DFT results

Q: What does PBE give for cubic KNaGeF6 (F-43m)?
A: The lattice parameter a is 8.289 Å.

Task: estimate the PBEsol result for Sb substituting for Al in La3AlC (Pm-3m) (1 in 8).
Answer: lattice parameter a 5.132 Å, mean distance between the dopant and its 12 nearest neighbours 3.656 Å and lattice volume change on a per-atom basis 0.039 %

Q: What does PBE give for monoclinic indium gallium aluminum nitride (InGaAlN3) (Cm)?
A: The lattice parameter a is 12.24 Å, the length of lattice vector b is 3.288 Å and the c-axis lattice parameter is 7.806 Å.

Q: What does PBE give for trigonal Mg2ZnPAs (P3m1)?
A: The lattice parameter a is 4.117 Å and the c-axis lattice parameter is 6.650 Å.

Q: What does PBE+D3(BJ) give for In replacing Mo (next to 6 Te) in trigonal ordered W0.5Mo0.5STe (P3m1) (with 16.7% indium)?
A: The lattice parameter a is 3.306 Å, the c-axis lattice parameter is 26.23 Å, the mean distance between the dopant and its 6 nearest neighbours is 2.929 Å and the lattice volume change on a per-atom basis is 1.137 %.

Task: estimate the PBE result for Nb replacing Ti (site 1 of 2) in orthorhombic ordered Hf0.25Zr0.25Ti0.5O2 (Imm2) (1/6 substitution).
Answer: lattice parameter a 6.745 Å, length of lattice vector b 6.784 Å, c-axis lattice parameter 6.251 Å, mean distance between the dopant and its 6 nearest neighbours 2.012 Å and lattice volume change on a per-atom basis 1.137 %

Task: estimate the PBE result for F replacing O in cubic cadmium oxide (CdO) (Fm-3m) (1/16 substitution).
Answer: lattice parameter a 4.804 Å, mean distance between the dopant and its 6 nearest neighbours 2.487 Å and lattice volume change on a per-atom basis 1.324 %

Task: estimate the PBEsol result for Ga replacing Sn in rhombohedral SnZnSeTe (R3m) (1/7 substitution).
Answer: lattice parameter a 4.066 Å, c-axis lattice parameter 20.03 Å, mean distance between the dopant and its 3 nearest neighbours 2.919 Å and lattice volume change on a per-atom basis -3.652 %